{"formula": "Al2InGaO6", "sg": "P-6m2", "xc": "r2SCAN", "electron effective mass [m_0]": 0.31}